First-principles data

We ran MACE-MPA-0 (machine-learned potential) on SrYZn4 (Immm) and found that its Hill shear modulus is 24.74 GPa, its polycrystalline Young's modulus (Hill) is 62.37 GPa, its ν (Hill average) is 0.261, its polycrystalline longitudinal sound velocity is 3.785 km/s, its transverse sound velocity vt of the polycrystalline aggregate is 2.154 km/s and its ΘD (elastic) is 251.6 K.